Calculated properties

When AgZn2InO4 [I-42m] (-2% uniaxial strain along [110]) is calculated with hybrid DFT (HSE06), the volume per atom is 13.8 A^3/atom.